Simulation summary

Formula  Case  Method  Remark  Electron affinity [eV]
InGaS2  sheet, +3% uniaxial strain in its plane, at right angles to a shortest lattice vector, other dimensions held  PBE  doubtful  4.38